crystal	space group	system	method	remark	result
BaCu2Ga5	Immm	Co substituting for Cu, 1 in 8	r²SCAN	-	lattice constant a 4.155 Å; b 7.093 Å; unit-cell edge length c 10.11 Å; mean distance between the dopant and its 7 nearest neighbours 2.439 Å; ΔV_atom/V_atom -0.484 %
TiVWMn(110) surface	F4̄3m, #216	8.5 Å thick	r²SCAN	-	density of states within about 0.2 eV of the Fermi energy 1.208 states/eV per atom
Li₂YScSe₄	P2/m, #10	neutral Y_Li (site 2 of 2), 32-site supercell, all Δμ = 0 relative to the elemental phases	PET-OMat-S+D3(BJ) (machine-learned potential)	-	formation enthalpy -0.78 eV
Fe₂Ge₃	P4̄c2, #116	Bi_Ge (5-fold site), 1 out of 24	r²SCAN	doubtful: the cells may be in different spin or electronic states, so their differences needn't come from the stated change	ΔE_sub -0.15 eV
La₂Y₂O	P4/mmm, #123	neutral Yᵢ, 30-site supercell, all Δμ = 0 relative to the elemental phases	GGA-PBEsol	-	formation enthalpy 3.76 eV
Cs2CrF6	Fm-3m	(110) surface, 9.4 Å film	N12-SX	-	largest on-site spin moment 1.807 Bohr magnetons
CaZnO₂	Pnma, #62	Ag_Ca, 1 out of 8	HSE	-	ΔE_sub 7.09 eV
RbNbS₃(010) surface	Cmc2₁, #36	18.2 Å thick	TASK	-	conduction band minimum below the vacuum level 4.49 eV
alpha-OsP₄(010) surface	-	14.0 Å thick	MVS	-	conduction band minimum below the vacuum level 5.02 eV
Ba₄SrAu₂O₈	I4/mmm, #139	neutral V_Ba, 60-site supercell, all Δμ = 0 relative to the elemental phases	PET-OMat-S+D3(BJ) (machine-learned potential)	-	formation enthalpy 4.94 eV
SrYAuSe₃	P2₁/m, #11	-	PET-OMat-S (machine-learned potential)	-	minimum optical phonon frequency ω_min at the Γ point (imaginary modes negative) 29.42 cm^-1
FePdNi2N	P4/mmm	P substituting for N, 1 in 6	DFT-LDA	-	density of states within about 0.4 eV of the Fermi energy 0.982 states/eV per atom; degree of spin polarisation around EF -41.57 %; cell spin magnetic moment 20.54 Bohr magnetons; largest on-site spin moment 2.739 Bohr magnetons